{"formula": "β-Ga2O3", "sg": "C2/m, monoclinic", "case": "Ni substituting for Ga, 6-fold O-coordinated Ga site, mean distance 2.00 Å, total magnetic moment 1 μB for q = 0 and 2 μB for q = -1", "xc": "r2SCAN meta-GGA", "remark": "such barriers missed their lab check, and real ones can be far lower", "classical capture barrier from the configuration-coordinate curves (electron capture at charge 0) [eV]": 0.09, "Marcus capture barrier (electron capture at charge 0) [eV]": 0.11}
{"formula": "an adatom of Bi on free-standing monolayer h-BN", "xc": "r2SCAN+rVV10", "most stable charge with Fermi level in mid gap [e]": 0.00}